DFT results

[Ru(H₂O)₆]²⁺(aq) + C₃H₄N₂(aq) ⇌ [Ru(C₃H₄N₂)(H₂O)₅]²⁺(aq) + H₂O, ligand, in any protonation state: pyrazole by PBE0-D3(BJ)/SMD//B3LYP-D4 with no outer waters (remark: the same calculation in ωB97M-V/SMD missed its lab check; the method's mean absolute error on like measurements is 8.8 log units) → log10 of the stability constant at 25 °C 10.4
Ta-substituted 2H-MoS₂ (P63/mmc, 4.17% of Mo replaced, N_Ta = 7.7×10²⁰ cm⁻³), layered bulk, neutral dopants in a periodic supercell, undoped r2SCAN+rVV10 lattice parameters, without SOC by r2SCAN on r2SCAN+rVV10 geometries (remark: not checked against measurements) → energy of the conduction valley at K relative to the band edge (undoped host) 0.064 eV, change on doping in the energy of the conduction valley at K relative to the band edge 0.023 eV